Calculated properties

Crystal, Symmetry, System, Theory, Remark, Result
As2 Mg1 O8 Zn2, P21/c, T = 300 K, DFT-r2SCAN, -, lattice thermal conductivity along the a axis 2.7 W/m-K; κ_lat (b axis) 1.8 W/m-K; κ_ph ∥ c 2.1 W/m-K
Ca3 N7 P3, P2/c, T = 300 K, DFT-r2SCAN, -, lattice thermal conductivity along the a axis 2.0 W/m-K; κ_lat (b axis) 0.95 W/m-K; κ_ph ∥ c 2.8 W/m-K
Ag1 Cr4 Mn1 Se8, F-43m, T = 300 K, DFT-r2SCAN, "metallic, and in good metals electrons carry most of the heat; the lattice part leaves out scattering by electrons, so may be too high", lattice heat conductivity 5.5 W/m-K; lattice thermal conductivity κ_l in the absence of isotopic disorder 5.6 W/m-K; phonon thermal conductivity κ_ph in grains of size 100 nm 2.7 W/m-K; lattice thermal diffusivity 3.1 mm²/s; volumetric specific heat at constant volume 1.80 MJ/(m³ K); heat-capacity-weighted anharmonic phonon linewidth as a percentage of frequency 0.90
Ag2 Al1 Mn2 S6, C2/m, T = 300 K, DFT-r2SCAN, "metallic, and in good metals electrons carry most of the heat; the lattice part leaves out scattering by electrons, so may be too high", lattice heat conductivity 1.2 W/m-K; lattice thermal conductivity κ_l in the absence of isotopic disorder 1.2 W/m-K; phonon thermal conductivity κ_ph in grains of size 100 nm 1.2 W/m-K; lattice thermal diffusivity 0.59 mm²/s; volumetric specific heat at constant volume 2.05 MJ/(m³ K); heat-capacity-weighted anharmonic phonon linewidth as a percentage of frequency 7.6
Au2 Ba1 P4, Fddd, T = 300 K, DFT-r2SCAN, -, lattice thermal conductivity along the a axis 4.2 W/m-K; κ_lat (b axis) 4.3 W/m-K; κ_ph ∥ c 0.69 W/m-K
Mg2NiO3, P-3m1, at 600 K, r2SCAN+U, -, lattice heat conductivity 11 W/m-K; lattice thermal conductivity κ_l in the absence of isotopic disorder 12 W/m-K; phonon thermal conductivity κ_ph in grains of size 100 nm 8.4 W/m-K; lattice thermal diffusivity 2.7 mm²/s; volumetric specific heat at constant volume 4.17 MJ/(m³ K); heat-capacity-weighted anharmonic phonon linewidth as a percentage of frequency 2.4
Cu2 F6 Mg1, Pnnm, T = 300 K, DFT-r2SCAN, -, lattice thermal conductivity along the a axis 3.3 W/m-K; κ_lat (b axis) 4.0 W/m-K; κ_ph ∥ c 6.3 W/m-K
FePO4·H2O, C2/c, at 600 K, r2SCAN+U, -, lattice heat conductivity 2.9 W/m-K; lattice thermal conductivity κ_l in the absence of isotopic disorder 2.9 W/m-K; phonon thermal conductivity κ_ph in grains of size 100 nm 2.6 W/m-K; lattice thermal diffusivity 0.89 mm²/s; volumetric specific heat at constant volume 3.27 MJ/(m³ K); heat-capacity-weighted anharmonic phonon linewidth as a percentage of frequency 5.6
Co3 Cu1 O16 P4, Pm, T = 600 K, r2SCAN+U, -, lattice thermal conductivity along the a axis 1.4 W/m-K; κ_lat (b axis) 2.5 W/m-K; κ_ph ∥ c 1.8 W/m-K
Br3 Rh1, C2/m, T = 300 K, r2SCAN+rVV10, -, lattice heat conductivity 5.3 W/m-K; lattice thermal conductivity κ_l in the absence of isotopic disorder 5.4 W/m-K; phonon thermal conductivity κ_ph in grains of size 100 nm 3.4 W/m-K; lattice thermal diffusivity 3.5 mm²/s; volumetric specific heat at constant volume 1.52 MJ/(m³ K); heat-capacity-weighted anharmonic phonon linewidth as a percentage of frequency 0.78
Fe1 Sb2 Se4, C2/m, T = 300 K, r2SCAN+rVV10, -, lattice heat conductivity 1.2 W/m-K; lattice thermal conductivity κ_l in the absence of isotopic disorder 1.2 W/m-K; phonon thermal conductivity κ_ph in grains of size 100 nm 1.0 W/m-K; lattice thermal diffusivity 0.76 mm²/s; volumetric specific heat at constant volume 1.58 MJ/(m³ K); heat-capacity-weighted anharmonic phonon linewidth as a percentage of frequency 4.3
Ca1 Se3 Sr2, P-3m1, T = 300 K, r2SCAN+rVV10, -, lattice heat conductivity 9.0 W/m-K; lattice thermal conductivity κ_l in the absence of isotopic disorder 9.5 W/m-K; phonon thermal conductivity κ_ph in grains of size 100 nm 6.2 W/m-K; lattice thermal diffusivity 6.4 mm²/s; volumetric specific heat at constant volume 1.39 MJ/(m³ K); heat-capacity-weighted anharmonic phonon linewidth as a percentage of frequency 0.76